{"formula": "monoclinic Hg2Ge2PAs3", "sg": "C2, No. 5", "case": "C2 order with 42% unlike pairs", "xc": "DFT-r2SCAN", "energy relative to the C2 ordering with 50% unlike pairs [meV/atom]": 3.617}
{"formula": "Ag2B2SSe3", "sg": "C2", "case": "C2 order with 33% unlike pairs", "xc": "DFT-r2SCAN", "energy relative to the C2 ordering with 50% unlike pairs [meV/atom]": 3.332}